DFT results

Calculations on HfMgAc2Se6 (P21/c, #14) with r²SCAN+rVV10 yield a net spin moment of 0.00 Bohr magnetons per atom.

Calculations on Rb2CdO2 (P2/c) with DFT (r2SCAN) yield a net spin moment of 0.00 Bohr magnetons per atom.

Calculations on RhAgS2 (R-3m, #166) with r²SCAN+rVV10 yield a net spin moment of 0.00 Bohr magnetons per atom.

With DFT (r2SCAN), we obtain for Ir6Ba3RbO19 (P21, #4) a net spin moment of 0.00 Bohr magnetons per atom.

With DFT (r2SCAN), we obtain for MoTaTi (P3m1, #156) a net spin moment of 0.00 Bohr magnetons per atom.

With DFT (r2SCAN), we obtain for TiB (P63/mmc, #194) a net spin moment of 0.00 Bohr magnetons per atom.

With r²SCAN+rVV10, we obtain for ZnGeP2 (R3m, #160) a net spin moment of 0.00 Bohr magnetons per atom.

With r²SCAN+rVV10, we obtain for wurtzite CuI (P63mc, #186) a net spin moment of 0.00 Bohr magnetons per atom.

Calculations on KSi3As3 (Pbam, #55) with DFT (r2SCAN) yield a net spin moment of 0.00 Bohr magnetons per atom.

With r²SCAN+rVV10, we obtain for V2BeSi21O48 (C2, #5) a net spin moment of 0.00 Bohr magnetons per atom.

With DFT (r2SCAN), we obtain for AuCa8B5N10 (P4/mmm, #123) a net spin moment of 0.00 Bohr magnetons per atom.

With DFT (r2SCAN), we obtain for Gd3K3O5NH (Cm, #8) (remark: the magnetic order is undecided) a net spin moment of 0.54 Bohr magnetons per atom.

With PBE0, we obtain for Mo4ZrC4 (C2/m, #12) a net spin moment of 0.00 Bohr magnetons per atom.

With DFT (r2SCAN), we obtain for Al4Sn3Ta3S20 (P1) a net spin moment of 0.00 Bohr magnetons per atom.

Calculations on ScLuSb2 (I41/amd, #141) with r²SCAN+rVV10 yield a net spin moment of 0.00 Bohr magnetons per atom.

Calculations on Ni2CuTe2 (Pmm2, #25) with DFT (r2SCAN) yield a net spin moment of 0.00 Bohr magnetons per atom.

With DFT (r2SCAN), we obtain for BaIrF6 (R-3) (remark: the magnetic order is undecided) a net spin moment of 0.12 Bohr magnetons per atom.

With HSE06+D3, we obtain for AgHg2BSe4 (I-4) a net spin moment of 0.00 Bohr magnetons per atom.

Calculations on ZnCu4Y4Ca (P4/m, #83) with DFT (r2SCAN) yield a net spin moment of 0.00 Bohr magnetons per atom.

Calculations on ZrGe7O16 (C2) with DFT-PBEsol yield a net spin moment of 0.00 Bohr magnetons per atom.

With DFT (r2SCAN), we obtain for AlRh2Re2Ti2Si2 (I4/mmm, #139) a net spin moment of 0.00 Bohr magnetons per atom.

With r²SCAN+U, we obtain for Ni3NaO6 (C2/m, #12) (remark: the magnetic order is undecided) a net spin moment of 0.10 Bohr magnetons per atom.

Calculations on Al2Tb3 (P42/mnm, #136) with DFT (r2SCAN) (remark: 4f moments left out) yield a net spin moment of 0.00 Bohr magnetons per atom.

Calculations on CoReSi (Pnma, #62) with DFT (r2SCAN) (remark: the magnetic order is undecided) yield a net spin moment of 0.06 Bohr magnetons per atom.